Simulation summary

Within r²SCAN, cubic Ga2Pd6Sr3 (#229) is found to have an elastic constant C11 of 115 GPa, an elastic constant C12 of 60.1 GPa and an elastic constant C44 of 40.4 GPa.
triclinic V3Sc2O8 (#2) was studied in HSE06, where its calculated minimum direct energy gap equals 2.02 eV.